Q: What does GGA-PBEsol give for cubic Ni₃W (Pm-3m, no. 221) (remark: without LO-TO splitting)?
A: The highest-frequency Γ mode without LO–TO splitting is 238 1/cm.

Q: What does GGA-PBEsol give for In4Sn4Bi3Sb (P-43m)?
A: The highest Γ-point phonon frequency of the simulation cell is 108.1 1/cm.

Q: What does LAK give for monoclinic Sc₃HF₂Br₃I₃ (Cm, no. 8) (remark: doubtful: it includes the strain energy of another functional's geometry)?
A: The formation energy per atom is -2.13 eV per atom.

Task: estimate the HSE result for Mo4AuC2As (P-6m2) (on the lattice of Ta4AuC2As).
Answer: computed electronic band gap 0.00 eV